Formula & Symmetry & System & Theory & Remark & Magnetic moment [μB per atom] & experiment \\
\hline
CoNi3 & P63/mmc & (0001) surface, 8.0 Å film & LDA & - & 0.9 & - \\
B20 MnSi & - & (001) face, film thickness 9.0 Å & LDA & - & 0.8 & - \\
hexagonal FeTe & #194 & (11-20) face, film thickness 4.0 Å & PBEsol & - & 0.7 & - \\
L12 MnPt$_{3}$ & - & (111) face, film thickness 8.9 Å & PBE & - & 1.1 & - \\
Fe$_{2}$O$_{3}$ & #167 & (0001) face, film thickness 8.8 Å & HSE06 & - & 0.8 & - \\
Mn$_{2}$AlSb & #4 & (001) face, film thickness 9.9 Å & revPBE & - & 1.4 & - \\
Co$_{3}$Ge$_{2}$ & #187 & (11-20) face, film thickness 5.8 Å & PBE & - & 0.6 & - \\
Co$_{2}$PtNi & #65 & - & r²SCAN & - & 1.2 & - \\
Mn$_{3}$Ge & #221 & (111) face, film thickness 8.3 Å & PBEsol & doubtful & 1.4 & - \\
tetragonal Fe$_{2}$B & #140 & - & PBE & - & 1.2 & saturation moment per atom 1.27 μB (0 K, absolute saturation) \\
FePt2Ni & C2/m & - & r²SCAN & - & 1.3 & - \\
Ti$_{3}$Cr$_{2}$N$_{5}$ & #12 & (100) face, film thickness 16.7 Å & PBEsol & - & 0.2 & - \\